When WCrO6 (Pmma) is calculated with GGA-PBEsol, the density is 5.053 g/cm3, the mean nearest-neighbour distance is 1.732 Å, the lattice parameter along the a axis is 7.175 Å, the b is 3.610 Å, the c-axis length is 8.421 Å and the avg. distance from Cr to its 5 NNs is 1.757 Å.
When Al4BP5 (Cm, No. 8) is calculated with r2SCAN meta-GGA (remark: doubtful), the electron band mass is 0.41 m₀.
When Sn replacing Sb in skutterudite iron triantimonide (1 in 24) is calculated with PET-OMat-S (machine-learned potential), the substitution energy is 0.44 eV.
When P replacing O in rutile stannic oxide (under +2% of biaxial strain in the (001) plane, 1 in 16) is calculated with DFT-LDA (remark: doubtful: it includes the strain energy of another functional's geometry), the substitution energy is 6.03 eV.
When the (100) surface of TaV (Cmmm) (4.8 Å film) is calculated with PET-OMAD-S (machine-learned potential), the E_surf is 2.59 J m-2.
We ran GGA-PBEsol on the (010) face of Sn2PbSi (P2_1/m, No. 11) (8.9 Å film) and found that its E_surf is 0.57 J m-2.
When PbCdSe2 (Pmn2_1, No. 31) is calculated with PET-OMat-S (machine-learned potential), the mean atomic volume is 28.2 Å³ per atom.
When W replacing Nb (site 2 of 2) in TiTaNb2C4 (P4mm, No. 99) (1 in 8) is calculated with GGA-PBEsol, the electronic DOS in a window of about ±0.4 eV centered on the Fermi energy is 0.334 states/eV per atom.
We ran GGA-PBE on Cl replacing C in TaNb2CN2 (P3m1, No. 156) (1 in 4) and found that its substitution energy is 1.16 eV.
We ran GGA-PBEsol on Y2PBr2Cl (P4/mmm) and found that its mean atomic volume is 27.6 Å³ per atom.
We ran DFT-LDA on 2H-tin(IV) sulfide and found that its directional harmonic mean hole mass ⟨1/m_h*⟩⁻¹ is 0.619 m₀.
When Ge3Si3N8 (P-6, No. 174) is calculated with PBE0@PBE, the calculated maximum gap around the Fermi energy is 5.518 eV and the calculated electronic gap between occupied and empty levels is 5.518 eV.
We ran GGA-PBE on tetragonal NaNbO3 (P4/mbm) and found that its elastic constant C44 is 82.57 GPa.
When MnFe6 (C2/m, No. 12) is calculated with PET-OMat-S (machine-learned potential) (remark: without LO-TO splitting), the highest-frequency Γ mode without LO–TO splitting is 305 cm⁻¹.
We ran GGA-PBE on a neutral O vacancy (next to 2 Fe and 1 Sb) in FeSbO4 (iron(III) antimonate) (F222, No. 22) (36-atom cell, from the pure elements) and found that its energy of formation is 2.60 eV.
When TaGeSi (C2, No. 5) is calculated with GGA-PBEsol, the electronic DOS in a window of about ±0.2 eV centered on the Fermi energy is 0.391 states/eV per atom.